an extra O atom in amorphous WN (mean over cells, without zero-point energy) was studied in PBEsol on rescaled r²SCAN geometries (remark: not checked against measurements; the glass itself settled at a site, which makes this unsure; a learned potential made the glass), where its solution energy E_s per dissolved atom at the energetically preferred site, from O2 gas (spin S = 1) equals -2.47 eV.
the aqueous oxidation of the Ge-Si bond of Ge(OH)3-SiH3 (a cluster model of SiGe) by peracetic acid (3 further explicit waters, etchant at 1 mol/L, an alternative to the lowest path found, one-step oxidation) was studied in ωB97M-V/SMD//B3LYP-D4 (remark: this method missed its lab check; ωB97M-V's barriers for Ge and SiGe are far above those from measured etch rates), where its overall free-energy barrier ΔG‡ (25 °C, largest climb from the reactants or any earlier minimum) equals 83.4 kJ/mol.
The V_Hf–V_O center in hafnia in Pca2_1, No. 29 (charge -1, spin 1/2, on the O site with 3 Hf at a mean 2.10 Å, about C1 symmetry, nucleus: O with 3 Hf at 2.09 to 2.10 Å, 2.71 Å from the atom with the most spin) was studied in PBEsol on HSE06 geometries (remark: this charge is never the stable one; the electron may be partly the host's own), where its ¹⁷O A_iso equals -4.38 MHz, its electron–nuclear dipolar coupling constant T for ¹⁷O (A∥ = A_iso + 2T) equals -4.78 MHz, its ¹⁷O quadrupolar coupling constant C_Q equals 1.24 MHz and its atomic spin population (Voronoi partitioning) equals 0.029 electrons.
Within r²SCAN molecular dynamics, the recoil ejection of SiF from the surface of (100) face of silicon, 2×1 reconstructed and covered with one chlorine per dimer atom, after 3.4 chlorine atoms per square nanometer are swapped for fluorine (SiF with 3 Si-Si bonds to the surface given a translational kick straight out along the normal, its Si starting 1.93 Å under the highest atom, in a 1.18 nm² cell at 0 K) (remark: not checked against measurements) is found to have a kinetic energy left in the outward centre-of-mass motion of SiF once free of the surface, estimated for a recoil of 8.091 eV of 0.09 eV and a kinetic energy left in the outward centre-of-mass motion of SiF once free of the surface, estimated for a recoil of 9.13 eV of 1.59 eV.
the gas-phase dissociative electron attachment e⁻ + TaCl4(OtBu) → TaCl3(OtBu)⁻ + Cl was studied in ωB97M-V//ωB97X-D3(BJ) (remark: not checked against measurements; far from the other functionals; spin-contaminated), where its thermochemical threshold at 0 K equals 2.29 eV.
gallium nitride in P6_3mc, No. 186 (wurtzite, (10-11)[-12-10] shear, all other stress components relaxed) was studied in r²SCAN, where its effective elastic constant of the slowest sound wave at shear strain γ = 28% equals 21.8 GPa.
O-deficient site (V_O) with added N close to the a-Al2O3/a-InGa3Zn2O8 interface (in the amorphous InGa3Zn2O8, 0.8 Å away from interface 2) was studied in HSE06 (remark: one site in one model; a lower structure may be missing; a lower electronic state wasn't relaxed; includes a wider rearrangement of the stack; not checked against measurements), where its energy required to remove the N atom to a free atom, with the Fermi level at midgap of amorphous InGa3Zn2O8 equals 1.43 eV.
Within vdW-DF2, WF6 on Mo(110) bearing a (2×1) half layer of O at threefold sites (0.89 intact molecules per nm²) is found to have a shortest W-O bond length between adsorbate and surface of 2.02 angstrom.